Computed values

According to WC, tetragonal AlCu2FeS4 (#82) (remark: doubtful: it includes the strain energy of another functional's geometry) has an alloy formation enthalpy from the I-42d parent compounds CuAlS2 and CuFeS2 of 21.30 meV atom⁻¹.